When SiTi [I-4m2] is calculated with LAK, the electronic density of states near the Fermi level (within about 0.2 eV) is 0.339 states/eV per atom and the mean carrier speed at the Fermi energy is 4.118 10⁵ m/s. When K3BaSe2Br [P4/mmm] is calculated with PET-OMat-S (machine-learned potential), the elastic stiffness c44 is 3.87 GPa, the Poisson's ratio (Voigt–Reuss–Hill average) is 0.314, the longitudinal acoustic velocity (polycrystalline average) is 3.357 km s⁻¹, the aggregate shear-wave velocity V_S is 1.749 km s⁻¹ and the Debye temperature from elastic wave velocities is 168.2 K. When Ag2CuIn intermetallic [P-6m2] (at 4 GPa) is calculated with LDA (remark: doubtful), the electronic density of states near the Fermi level (within about 0.2 eV) is 0.222 states/eV per atom. We ran PET-OMat-S (machine-learned potential) on TiMo intermetallic [C2/m] and found that its average volume per atom is 16.3 Å³ per atom. We ran rigid-ion Morse (force field) on MgZn7O8 [Pm] (-0.8% biaxial strain in the (010) plane) and found that its strain energy is 0.670 meV atom⁻¹ and its mean in-plane stress σ_∥ (positive = tensile) is -1.106 GPa. We ran SevenNet-0 (machine-learned potential) on ThSbSe [P4/nmm] (remark: without LO-TO splitting) and found that its highest phonon wavenumber at q = 0 (without LO–TO splitting) is 135 cm-1. We ran LDA on the cobalt germanide CoGe [P6_3/mmc] and found that its average volume per atom is 15.4 Å³ per atom. When ordered Sn0.25Si0.75O2 [Immm] is calculated with HSE06@PBE, the calculated direct band gap is 5.225 eV. When ordered WS0.75Se1.25 [P3m1] (-2% biaxial strain parallel to (0001)) is calculated with GFN1-xTB (tight binding) (remark: doubtful: it relaxed to a cell whose proportions differ from the given one's by over 8%), the conduction-band effective mass is 0.60 m_0. When CuCo7 [Cmm2] is calculated with PET-OMat-S (machine-learned potential), the lowest zone-centre optic mode frequency (negative when imaginary) is 128.1 cm-1. When ordered Sn0.5Ge0.5Te [R-3m] (-0.8% biaxial strain parallel to (0001)) is calculated with PBEsol, the strain energy is 0.998 meV atom⁻¹ and the mean in-plane stress σ_∥ (positive = tensile) is -0.642 GPa. When the indium oxide In2O3 [C2/m] (+1% uniaxial deformation along [001]) is calculated with PBEsol, the strain energy is 0.435 meV atom⁻¹ and the σ (uniaxial, tension positive) is 1.168 GPa. When ScYO3 [R3c] is calculated with SevenNet-0 (machine-learned potential), the average volume per atom is 13.3 Å³ per atom. We ran r2SCAN on ZrSiS [P4/nmm] and found that its lowest zone-centre optic mode frequency (negative when imaginary) is 130.8 cm-1. We ran MACE-MPA-0 (machine-learned potential) on the lead hafnium niobium oxide Pb2HfNbO6 [P4mm] and found that its lowest zone-centre optic mode frequency (negative when imaginary) is 36.00 cm-1. When Bi-IV [Cmce] is calculated with optB88-vdW, the electronic density of states near the Fermi level (within about 0.2 eV) is 0.545 states/eV per atom.